Calculated properties

Q: What does r2SCAN+rVV10 give for Ni3PtSe8 (space group R-3m, #166)?
A: The 400–700 nm absorption cross section per volume of a sphere in water in the small-particle limit is 17 μm²/μm³ and the 700–1350 nm absorption cross section per volume of a sphere in water in the small-particle limit is 5.1 μm²/μm³.